Calculations on K2NaYF6 (Fm-3m) with r²SCAN yield an enthalpy of formation of -3.6 eV/atom.